Calculated properties

InCuBr4 in I-4
functional: PET-MAD-S 1.6 (machine-learned potential)
remark: without LO-TO splitting
maximum zone-center phonon frequency (no LO-TO splitting): 221 cm-1

Cs2BaO2 in P-1
functional: MACE-MPA-0 (machine-learned potential)
remark: without LO-TO splitting
maximum zone-center phonon frequency (no LO-TO splitting): 371 cm-1

CsCdBiBr6 in P312
functional: PET-OMAD-S (machine-learned potential)
remark: without LO-TO splitting
maximum zone-center phonon frequency (no LO-TO splitting): 159 cm-1

ScBa3O in Pm-3m
functional: WC
remark: without LO-TO splitting
maximum zone-center phonon frequency (no LO-TO splitting): 172 cm-1